Calculated properties

When the nearest metal to an H on metal at an O vacancy holding one H (charge -1; with two electrons trapped on metals) in a-InGaZnO (In:Ga:Zn = 3:1:2) is calculated with r2SCAN ΔSCF (remark: not checked against measurements; a learned potential made the glass; without the cell's charged background, about 0.2 eV higher per unit of positive charge; most sites may ionize in a larger cell; some sites aren't minima in HSE06; some sites include a lasting rearrangement of the glass; most sites are probably less stable than at charge +1), the core-level In 3d binding-energy shift (relative to its element's mean in the defect-free film, mean over 7 sites where that is In) is -0.03 eV, the core-level In 3d binding-energy shift (relative to its element's mean in the defect-free film, lowest of 7 sites where that is In) is -0.20 eV, the core-level In 3d binding-energy shift (relative to its element's mean in the defect-free film, highest of 7 sites where that is In) is 0.19 eV, the core-level In 3d binding-energy shift (relative to its element's mean in the defect-free film, mean over the 4 sites where it's bonded to 4 O and 1 H) is -0.04 eV and the core-level In 3d binding-energy shift (relative to its element's mean in the defect-free film, mean over the 3 sites where it's bonded to 5 O and 1 H) is -0.03 eV. We ran HSE06 hybrid DFT on oxygen at an interstitial site near the junction of orthorhombic-phase Hf0.5Zr0.5O2(100) and amorphous Al2O3 (0.6 Å into the orthorhombic Hf0.5Zr0.5O2 from interface 1, bonded to 1 Al + 1 Hf + 1 O + 1 Zr at charge +2, bonded to 1 Al + 1 Hf + 1 Zr at charge -2) (remark: one site in one model; a metastable level; the defect moves or rebonds away from this site; this method missed its lab check; includes rebonding) and found that its vertical level above valence band of orthorhombic Hf0.5Zr0.5O2 (charge +2 to +1) is 5.62 eV, its relaxation energy after the vertical transition (charge +2 to +1) is 4.05 eV and its mass-weighted displacement ΔQ between the charge states (+2/+1) is 8.5 amu^½ Å. We ran B2GP-PLYP-D3(BJ)//ωB97X-D3(BJ) on the gas-phase ion-pair formation e⁻ + Mo(NMe2) → Mo⁻ + NMe2⁺ (rearranged) + e⁻ (remark: not checked against measurements) and found that its thermochemical threshold energy at 0 K is 7.49 eV. We ran r2SCAN with HSE06 band edges on Ti on In's site in InAl3P4 [P-43m] (an ordered alloy, in the growth that favours it most, with chemical potentials relative to the elements of -1.89 eV for Ti and 0 eV for In) (remark: not checked against measurements) and found that its formation energy with Fermi level at valence band top (charge +1) is 0.76 eV, its formation energy with Fermi level at valence band top (charge 0) is 1.98 eV, its formation energy with Fermi level at valence band top (charge -1) is 4.03 eV and its formation energy with Fermi level in mid gap is 1.96 eV. When the etch step (*N)2SiF2 + CH3F(g) → (*N)SiF3 + *N(CH3) (CH3F breaking the Si-N back bond; once the site has reacted with 1 HF; the site also has a dative bond to *NH2) on β-Si3N4(0001) (F: 6.0 nm⁻², NH: 6.0 nm⁻²) (supercell cross-section 1.50 nm²) is calculated with transition-state theory on r2SCAN+rVV10 (remark: this method missed its lab check on barriers), the log10 of the rate of crossing the barrier in s⁻¹ (from the gas at 1 Torr, per free site, 25 °C) is -33.6, the log10 of the rate of crossing the barrier in s⁻¹ (from the gas at 1 Torr, per free site, 250 °C) is -18.7, the log10 of the rate of crossing the barrier in s⁻¹ (from the gas at 1 Torr, per free site, 600 °C) is -10.5, the log10 of the rate constant of crossing the barrier in s⁻¹ (from the adsorbed state, 25 °C) is -28.7, the log10 of the rate constant of crossing the barrier in s⁻¹ (from the adsorbed state, 250 °C) is -12.1 and the log10 of the rate constant of crossing the barrier in s⁻¹ (from the adsorbed state, 600 °C) is -3.2. When polar orthorhombic (Pca21) Hf0.5Zr0.5O2 with S on 1.56% of the anion sites (stress-free, one quasi-random Hf16Zr16O63S cell, uniform polarization reversal with oxygen crossing the cation planes, through Pbcm) is calculated with r2SCAN meta-GGA (remark: the same calculation in r2SCAN+rVV10 missed its lab check; real films switch at far lower fields), the intrinsic coercive field from the path's steepest slope (forward) is 15.1 MV/cm and the intrinsic coercive field from the path's steepest slope (backward) is 14.9 MV/cm. We ran PBEsol ΔSCF on r2SCAN+rVV10 geometries on a surface Mo atom (bonded to 10 Mo, and to W and 2 Cl of the adsorbate; 0.1 Å above the adsorbate-free surface's top heavy atom) beside intact adsorbed WOCl4 on clean Mo(110) (at a coverage of 0.89/nm²) (remark: its lab check passed, but had no case like this; partly dissociated, with a bond stretched by over 18%; at best metastable, as a reacted form is lower) and found that its core-level Mo 3d5/2 binding energy (from the Fermi level, calibrated to one measured line) is 227.91 eV and its core-level Mo 3d5/2 binding-energy shift (relative to the substrate's own line) is 0.01 eV. When gaseous ZnMe2(NMe3) (name: dimethyl(trimethylamine)zinc) is calculated with G0W0@ωB97X-D3(BJ)//ωB97X-D3(BJ), the binding energy of occupied level 1 (counted from the highest, with levels of like energy grouped) is 8.7 eV. We ran LAK on r2SCAN geometries on InSb (F-43m) at a substitutional Tl doping level of 4.5×10²⁰ cm⁻³ (In-site dopant fraction x = 3.12%) (non-SOC calculation, ordered array of charge-neutral dopants, undoped r2SCAN+rVV10 cell parameters) (remark: not checked against measurements) and found that its dopant scattering potential for electrons (rms matrix element times cell volume, between states 0.83 Å⁻¹ apart and 0.74 eV from the band edge) is 91 eV Å³. When SiF4(a) → SiF3(a) + F(a) on CoSi2(110)-Co/Si is calculated with rev-vdW-DF2 (remark: this method missed its lab check), the activation barrier from the adsorbed reactant is 0.88 eV and the energy of the transition state relative to the gas-phase reactant is 0.66 eV. When the (O_N + Li_Ga) complex in gallium mononitride (q = 0, S = 1/2, approximate Cs symmetry) is calculated with r2SCAN on HSE06 geometries, the net spin on all the Ga atoms is -0.03 electrons, the net spin on all the Li atoms is 0.02 electrons, the net spin on all the N atoms is 1.00 electrons and the net spin on all the O atoms is 0.00 electrons. We ran rev-vdW-DF2//r2SCAN+rVV10 on the reaction O-H* + O-TaCl4* → (O)2TaCl3* + HCl (later ligand exchange; following O-H* + TaCl5 → O-TaCl4* + HCl; the grafted Ta is bonded to one O of the surface; one surface proton has also moved) on OH-covered a-Ta2O5 with 4.7 OH nm⁻² (periodic surface cell, 1.27 nm²) (remark: r2SCAN+rVV10 missed its lab check on barriers; may be largely strain; one patch of a glass that a learned potential made) and found that its activation barrier is 0.66 eV and its reverse barrier (from the adsorbed products) is 0.21 eV. We ran HISS on a Si dangling bond (backed by three Si, a model of the Pb1 centre) near the interface of Si(001)/SiO2 interface (0.6 Å into the Si from interface 2, total charge 0, reaction: Si-H + H2S → Si-SH + H2) (remark: one path at one site in one model; not checked against measurements) and found that its reverse barrier is 2.12 eV. We ran HSE06 hybrid DFT on O vacancy in the vicinity of the a-SiO2/a-ZrO2 interface (a-ZrO2 side, 3.0 Å from interface 2, site with 4 Zr nearest neighbors) (remark: one site in one model; one charge is only metastable; the glass itself may hold the carrier; a lower structure may be missing; this method missed its lab check) and found that its transition level above valence band of amorphous ZrO2 (+2/+1) is 5.25 eV, its transition level below conduction band of amorphous ZrO2 (+2/+1) is -0.19 eV, its transition level above valence band of amorphous SiO2 (+2/+1) is 5.76 eV and its transition level below conduction band of amorphous SiO2 (+2/+1) is 1.71 eV. When the aqueous oxidation of the Si-Si bond of SiF3-SiH2BH3⁻ (a cluster model of boron-doped silicon) by H2O2 (3 extra explicit H2O, [etchant] = 1 M, multistep oxidation pathway) is calculated with ωB97M-V/SMD//B3LYP-D4 (remark: this method missed its lab check; in ωB97M-V/SMD it lies below a neighboring minimum, so is no barrier from that side), the Gibbs energy of the first transition state relative to the separated reactants (Si-O forms and H transfer, 25 °C) is 54.6 kJ/mol. We ran ωB97M-V/SMD//B3LYP-D4 with 12 explicit outer waters on the aqueous equilibrium [In(H2O)6]³⁺ + C5H8NO2⁻ ⇌ [In(C5H8NO2)(H2O)4]²⁺ + 2 H2O (ligand, in any protonation state: L-prolinate) (remark: this method missed its lab check; the method's mean absolute error on like measurements is 2.5 log units) and found that its log10 of the binding constant at 25 °C is 10.2 and its standard Gibbs energy of reaction at 25 °C is -58.4 kJ/mol. When an O atom (bonded to 2 In and 1 Ga; 3.17 Å from the defect) at an O vacancy with one H 2.1 Å away (charge -1; as H on metal; the missing O was bonded to 1 In and 2 Ga; the metals nearest to the vacant site are Ga at 1.4 Å, In at 1.7 Å, Ga at 2.5 Å, Ga at 3.4 Å and Ga at 3.4 Å) in In-Ga-O in the amorphous phase (In:Ga at. ratio 1:1) is calculated with r2SCAN meta-GGA (remark: such values missed their lab check; a learned potential made the glass; the structure isn't a minimum in HSE06; metals trap two of the electrons, and in HSE06 such forms are almost never as stable as charge +1), the quadrupole coupling C_Q of ¹⁷O is 5.04 MHz and the field-gradient asymmetry η is 0.31. We ran HSE06 ΔSCF on r2SCAN+rVV10 geometries on an O atom (in CH3O3Zn; bonded to C, O and Zn) of the adsorbed product of the step O-ZnMe* + O3 → O-Zn(OOOMe)* (earlier: ZnMe2 binds at O-H and loses Me as CH4) on α-cristobalite SiO2(101) with 4.9 single silanols per nm² (coverage 0.61 per nm²) (remark: its lab check passed, but had no case like this; the product may have lower forms; less sure, as electrons probably drifted into a level that the hole pulls down) and found that its core-level O 1s binding energy (from the vacuum level of the adsorbate-free surface, calibrated to one measured line) is 539.89 eV and its core-level O 1s binding-energy shift (relative to the substrate's own line) is 1.94 eV. When an O atom (bonded to 1 Ga and 2 Zn at 1.83 to 1.95 Å) in Ga-Zn-O in the amorphous phase (Ga:Zn at. ratio 1:2) (pristine, quenched model 3) is calculated with r2SCAN meta-GGA (remark: such values missed their lab check; a learned potential made the glass; the sign means little, as η is near 1), the quadrupole coupling C_Q of ¹⁷O is 4.39 MHz and the field-gradient asymmetry η is 0.97. We ran dielectric-dependent range-separated hybrid r2SCAN on single In adatom on a freestanding 1T-SnSe2 monolayer (remark: the defect holds the carrier little better than the perfect sheet does; such values missed their lab check) and found that its transition level above valence band (+2/+1) is -0.08 eV, its transition level below conduction band (+2/+1) is 2.45 eV and its transition level relative to the vacuum level (+2/+1) is -7.13 eV. When Ge_C in cubic hafnium(IV) carbide [Fm-3m, no. 225] is calculated with r2SCAN meta-GGA, the Bader charge of Ge is -1.35 e, the magnetic moment of Ge is 0 μB, the relaxation volume is 13.1 Å³ and the shortest Ge-Hf distance is 2.49 Å. When Ti diffusion within the Σ5 symmetric tilt grain boundary with (210) boundary plane and [001] tilt axis in fcc Rh is calculated with r2SCAN meta-GGA (remark: this method missed its lab check), the migration barrier of the pair of substitutional Ti and a vacancy on Rh sites (along [001]) is 1.17 eV, the migration barrier of the pair of substitutional Ti and a vacancy on Rh sites (along [1-20]) is 1.46 eV, the migration barrier of the Ti interstitial or interstitialcy (along [001]) is 0.94 eV and the migration barrier of the Ti interstitial or interstitialcy (along [1-20]) is 1.25 eV. We ran a mean-field microkinetic model on rev-vdW-DF2 (worse than guessing on published processes) on thermal ALD W on W(110), pulse sequence WOF4 → 1,3-cyclohexadiene (doses: 10 Pa for 2 s then 100 Pa for 10 s, with 5 s purges, chd: 1,3-cyclohexadiene) (remark: this model missed its lab check; saturation is unsure, as dense layers rebuild the surface; no growth of W; that may be false, as this functional puts deposition too far uphill) and found that its net W growth per cycle (100 °C) is 0.00 atoms/nm², its net W growth per cycle (300 °C) is 0.00 atoms/nm² and its net W growth per cycle (400 °C) is 0.0094 atoms/nm². When a bilayer of GaSe-type Ga2SeTe (Se-Ga-Ga-Te from the bottom) in AbbA CaaC stacking (bottom-up stacking notation, uppercase anions) is calculated with rev-vdW-DF2 (remark: not checked against measurements), the valence band maximum relative to the vacuum above is -4.969 eV and the conduction band minimum relative to the vacuum above is -4.163 eV. We ran HISS on an interface-adjacent O vacancy for o-HfO2(100) on a-SiO2 (a-SiO2 side, 3.3 Å from interface 2, site with 2 Si nearest neighbors) (remark: one site in one model; a metastable level in HSE06; the same calculation in HSE06 missed its lab check) and found that its transition level above valence band of orthorhombic HfO2 (+2/+1) is 2.86 eV and its transition level above valence band of orthorhombic HfO2 (+1/0) is 1.44 eV. We ran r2SCAN+rVV10 on tetragonal (P42/nmc) HfO2 with Al on 6.25% of the cation sites and Mo on 3.12% of the cation sites (stress-free, one quasi-random Hf29Al2MoO64 cell) (remark: the tetragonal cell is distorted, and is tetragonal only on average) and found that its mean Bader charge of Al is 2.59 e, its mean Bader charge of Hf is 2.73 e, its mean Bader charge of Mo is 2.87 e and its mean Bader charge of O is -1.36 e. When a supported Sb_2 cluster on hydroxylated α-Al2O3(0001) at a bridging-OH density of 15.3 nm⁻² (most stable isomer lying flat on the surface) is calculated with r2SCAN+rVV10 (remark: the flat form isn't level), the shortest Sb-Sb distance within the cluster is 2.50 Å, the shortest distance to a surface O atom is 2.58 Å, the net Bader charge on the cluster is 0.01 e, the net Hirshfeld spin moment on the cluster is 0.0 μB and the adhesion energy against the free cluster frozen in this shape (positive if bound) is 0.60 eV. We ran r2SCAN meta-GGA on a free-standing 1.11 nm thick (0001) film of hexagonal molybdenum monophosphide [P-6m2, no. 187] (7-atomic-layer slab, Mo termination on both surfaces, ordered Cl overlayer adsorbed on the upper one at a coverage of 5.5 atoms/nm²) and found that its height of Cl above the film's highest atom is 1.82 Å and its shortest distance from adsorbed Cl to Mo is 2.53 Å. When the gas-phase protonolysis of the hfac ligand of Rh(hfac)(CO)2 by CH3OH, forming Rh(CH3O)(CO)2 and Hhfac (Hhfac: hexafluoroacetylacetone (enol), hfac: hexafluoroacetylacetonate) is calculated with PBE0-D3(BJ)//ωB97X-D3(BJ) (remark: the same calculation in ωB97M-V missed its lab check on transition metals' reaction enthalpies), the reaction enthalpy at 298 K is 154.8 kJ/mol. When the silicon nitride wet-etch step in which H2O cleaves the Si-N bond of the model cluster SiF3-N(SiH3)2 in aqueous solution (associative pathway in pure water, 6 extra explicit H2O) is calculated with B3LYP-D4/C-PCM (remark: this method missed its lab check; the vibrations don't confirm a saddle; ωB97M-V's Si-N barriers are far below those from measured etch rates), the Gibbs energy rise at 25 °C (between the two points that set ωB97M-V's barrier) is 33.9 kJ/mol. We ran DFT (PBEsol) on Al-for-Si substitution at the (114)[1-10] symmetric tilt grain boundary in MoSi2 with the C11b structure (one solute per 0.81 nm² of boundary area) (remark: not checked against measurements; the fracture surfaces are metastable) and found that its Rice-Wang change in the work of separation per solute atom (negative if embrittling) (solute at its most stable site on either fracture surface) is -0.09 eV. When Sr_Sb in stibnite (diantimony trisulfide) (Wyckoff 4c, CN = 6 (S), d_avg = 2.84 Å) is calculated with r2SCAN+rVV10 with HSE06 band edges (remark: this method missed its lab check), the transition level above valence band (+1/-1) is 0.45 eV and the transition level below conduction band (+1/-1) is 1.37 eV.